Computed values

r2SCAN predicts that orthorhombic La₅Y₃O₁₂ in I2₁2₁2₁ has a shear modulus μ of 48.1 GPa, an E-modulus of 128 GPa, a Poisson's ratio σ of 0.33, a mass per unit volume of 5.61 g/cc, a bulk modulus B of 126 GPa and a universal elastic anisotropy (A_U) of 0.10.

r2SCAN predicts that YbAgSi in P-62m has an unscreened Drude plasma energy of 2.89 eV, a lowest principal unscreened plasma frequency of 2.61 eV, a position of the lowest plasmon resonance of 15.31 eV, an absorptance averaged over the solar spectrum in the opaque limit of 51 %, a daylight transmission at 10 nm thickness of 32 % and a hyperbolic window width of 0.00 eV.